MoRuP₂ (P6₃/mmc); DFT (r2SCAN); shear modulus μ 100 GPa; Young's modulus (Y) 262 GPa
Cu₁₄ZnSi₄ (I4̄2d); DFT (r2SCAN); shear modulus μ 63 GPa; Young's modulus (Y) 168 GPa
Ni2AsS (P-6m2); DFT (PBEsol); shear modulus μ 35 GPa; Young's modulus (Y) 97 GPa
TlMgBO3 (P213); DFT (r2SCAN); shear modulus μ 22 GPa; Young's modulus (Y) 59 GPa
ScNb13N (P4/mmm); DFT (r2SCAN); shear modulus μ 23 GPa; Young's modulus (Y) 67 GPa
CaAsPO6 (P-6c2); DFT (r2SCAN); shear modulus μ 76 GPa; Young's modulus (Y) 194 GPa
RuSi₇ (R3̄); DFT (r2SCAN); shear modulus μ 95 GPa; Young's modulus (Y) 231 GPa
Na₂PrAsSeS₃ (P2₁); r2SCAN+rVV10; shear modulus μ 22 GPa; Young's modulus (Y) 53 GPa
Ta₃B₈ (P6/mmm); DFT (r2SCAN); shear modulus μ 238 GPa; Young's modulus (Y) 554 GPa
LiPdH3 (Pm-3m); DFT (r2SCAN); shear modulus μ 41 GPa; Young's modulus (Y) 108 GPa
Si₂Te (Cmcm); r2SCAN+rVV10; shear modulus μ 22 GPa; Young's modulus (Y) 54 GPa
TiCuSn (P63mc); r2SCAN+rVV10; shear modulus μ 58 GPa; Young's modulus (Y) 147 GPa
Sc₂MoB₅ (Cmcm); DFT (r2SCAN); shear modulus μ 216 GPa; Young's modulus (Y) 493 GPa
half-Heusler HfRhBi; r2SCAN+rVV10; shear modulus μ 58 GPa; Young's modulus (Y) 154 GPa
Ni₄TaNb₄Sb₃O₂₄ (P1̄); r2SCAN+U; shear modulus μ 92 GPa; Young's modulus (Y) 239 GPa
ordered In₀.₂₅Ga₀.₂₅Al₀.₅Sb (P4̄2m); r2SCAN+rVV10; shear modulus μ 30 GPa; Young's modulus (Y) 75 GPa